Simulation summary

α-quartz silica, Zr-Li pair (Zr$_{Si}$–Li$_{i}$) by HSE06 (remark: the host may rearrange around Zr_Si–Li_i(-1); shallow levels aren't counted) -> lowest stable charge -1 e
monoclinic hafnium oxide, Ba-Nb pair (Ba$_{Hf}$–Nb$_{Hf}$) by HSE06 (remark: shallow levels aren't counted) -> lowest stable charge -3 e